Calculated properties

With HSE06 hybrid DFT, we obtain for As2SeS2(110) (P2_1/c) (top layer a half-occupied layer of S, then As, a half-occupied layer of S, As, S, As, a half-occupied layer of S and Se, from the bulk band edges) an EA of 4.23 eV.

With HSE06 hybrid DFT, we obtain for LiPdGaF6(10-10) (P-31c) (top layer LiF2 (out of LiGaF4), then GaF2 (out of LiGaF4) and Pd2F4, from the bulk band edges) an EA of 4.83 eV.